Within RPBE//rev-vdW-DF2, the reaction Al(CH3CH(CH2)CH3)Cl* → Al(CH3CH(CH2)CH3)* + Cl* on Al/Cu-terminated η2-CuAl(001) (axes b < c < a) (remark: this method puts whole depositions too far uphill) is found to have a reaction energy (each species adsorbed separately) of -0.02 eV.